DFT results

Ag<sub>2</sub>CaF<sub>8</sub> (space group I422) / r²SCAN shifted to the HSE06 gap / refractive index at 589 nm (across c) 1.70 / refractive index at 589 nm (along c) 1.87
U<sub>2</sub>LaRb<sub>3</sub>Te<sub>6</sub> (space group C2/m) / r²SCAN+rVV10 shifted to the HSE06 gap / refractive index at 589 nm (at 21° from b) 2.34 / refractive index at 589 nm (at 39° from c) 2.38 / refractive index at 589 nm (at 31° from a) 2.50
V<sub>2</sub>ScBiO<sub>8</sub> (space group P-3m1) / r²SCAN shifted to the HSE06 gap+SOC / refractive index at 589 nm (across c) 2.18 / refractive index at 589 nm (along c) 2.27
Li<sub>3</sub>YB<sub>2</sub>O<sub>6</sub> (space group P2<sub>1</sub>/c) / r²SCAN shifted to the HSE06 gap / refractive index at 589 nm (along b) 1.64 / refractive index at 589 nm (at 48° from c) 1.67 / refractive index at 589 nm (at 22° from a) 1.68
U<sub>4</sub>ThO<sub>10</sub> (space group C2) / r²SCAN+U shifted to the HSE06 gap / refractive index at 589 nm (along c) 2.28 / refractive index at 589 nm (along b) 2.30 / refractive index at 589 nm (perpendicular to the bc plane) 2.34
CuTl<sub>2</sub>PSe<sub>4</sub> (space group I-4) / r²SCAN+rVV10 shifted to the HSE06 gap / refractive index at 589 nm (across c) 3.81 / refractive index at 589 nm (along c) 3.47
SnCdAg<sub>2</sub>Se<sub>3</sub>S (space group Cm) / r²SCAN+rVV10 shifted to the HSE06 gap / refractive index at 589 nm (at 4° from a) 2.79 / refractive index at 589 nm (along b) 2.86 / refractive index at 589 nm (nearly perpendicular to the ab plane) 3.05
CaTl<sub>2</sub>Br<sub>8</sub> (space group C2/m) / r²SCAN+rVV10 shifted to the HSE06 gap / refractive index at 589 nm (along b) 2.11 / refractive index at 589 nm (perpendicular to the ab plane) 2.14 / refractive index at 589 nm (along a) 2.26
Cr<sub>2</sub>GdNaO<sub>8</sub> (space group I-4m2) / r²SCAN shifted to the HSE06 gap / refractive index at 589 nm (across c) 2.15 / refractive index at 589 nm (along c) 2.28
BiCaBaH (space group P4/nmm) / r²SCAN shifted to the HSE06 gap+SOC / refractive index at 589 nm (across c) 3.41 / refractive index at 589 nm (along c) 3.72
TiLaCaO<sub>4</sub> (space group Aem2) / r²SCAN+U shifted to the HSE06 gap / refractive index at 589 nm (along a) 3.34 / refractive index at 589 nm (along b) 3.13 / refractive index at 589 nm (along c) 2.24
Na2B2S7 (space group C2/c) / r²SCAN shifted to the HSE06 gap / refractive index at 589 nm (along b) 2.10 / refractive index at 589 nm (at 15° from c) 2.11 / refractive index at 589 nm (at 46° from a) 2.46
C<sub>4</sub>H<sub>8</sub>ErNO<sub>8</sub> (space group P2<sub>1</sub>) / r²SCAN+rVV10 shifted to the HSE06 gap / refractive index at 589 nm (along b) 1.61 / refractive index at 589 nm (at 27° from c) 1.62 / refractive index at 589 nm (at 30° from a) 1.66
Na3Y2PuS6 (space group C2/m) / r²SCAN shifted to the HSE06 gap / refractive index at 589 nm (nearly perpendicular to the ab plane) 2.09 / refractive index at 589 nm (at 4° from a) 2.26 / refractive index at 589 nm (along b) 2.26
Fe<sub>2</sub>Tl<sub>3</sub>NaCl<sub>8</sub> (space group C2) / r²SCAN+U+rVV10 shifted to the HSE06 gap / refractive index at 589 nm (nearly perpendicular to the bc plane) 1.89 / refractive index at 589 nm (along b) 1.91 / refractive index at 589 nm (at 5° from c) 1.95
schafarzikite-type zinc antimonite / r²SCAN shifted to the HSE06 gap / refractive index at 589 nm (across c) 2.16 / refractive index at 589 nm (along c) 2.22